With PET-OMat-S (machine-learned potential), we obtain for CoNiF4 (Cmmm, orthorhombic) (remark: without LO-TO splitting) a highest phonon wavenumber at q = 0 (without LO–TO splitting) of 496 cm⁻¹.
Calculations on ordered Si0.5Sn0.5 (Cc, monoclinic) with GFN1-xTB (tight binding) yield a mean atomic volume of 25.8 Å³ per atom.
Calculations on YNi2F8 (I-42m) with r2SCAN yield a net magnetization of 0.46 μ_B/atom.
With PET-OMat-S (machine-learned potential), we obtain for Ta2WRu (P4/mmm) (remark: without LO-TO splitting) a highest phonon wavenumber at q = 0 (without LO–TO splitting) of 205 cm⁻¹.